{"formula": "YNiIn", "sg": "P-62m", "xc": "r2SCAN meta-GGA", "In 5p orbital occupancy per atom": 2.4, "In 5p-band center vs. EF (occupied states) [eV]": -2.44}